When the neutral O_i defect in Nb1 O4 Y1 [P2/c, #13] (24-atom cell, μi = μi(pure element)) is calculated with DFT (PBEsol), the formation energy is 1.19 eV.

When the (110) face of Ga1 Ni1 V1 [I4mm, #107] (11.3 Å slab) is calculated with DFT (PBEsol), the work function is 4.50 eV.

We ran DFT (r2SCAN) on the neutral Rh_Ta defect (next to 8 Rh and 4 Ta) in Ir1 Rh2 Ta3 [P4/mmm, #123] (supercell size: 24 atoms) and found that its mean outward shift of the defect site's first shell of neighbours is -0.024 Å and its largest shift of a host atom is 0.039 Å.

When Ge substituting for C (next to 6 Ti) in HfTiGaC [P-3m1] (1 in 8) is calculated with DFT (r2SCAN), the density of states within about 0.4 eV of the Fermi level is 0.361 states/eV per atom.

We ran hybrid DFT (HSE06) on a neutral Nb interstitial in HfNbInC [P-3m1] (32-atom cell) and found that its density of states within about 0.4 eV of the Fermi level is 0.315 states/eV per atom.

We ran r²SCAN+SOC on the Ge_P defect (site 1 of 2) in As1 Ga3 P1 Sb1 [P3m1, #156] (substituted fraction x = 1/8) and found that its substitution energy is 0.85 eV.

We ran HISS on Sc1 Te2 [Immm, #71] and found that its density of states within about 0.2 eV of the Fermi level is 0.249 states/eV per atom.

When the (110) surface of SrMg2Y [P4/mmm] (8.4 Å film) is calculated with r²SCAN+SOC, the surface energy is 0.74 J/m2.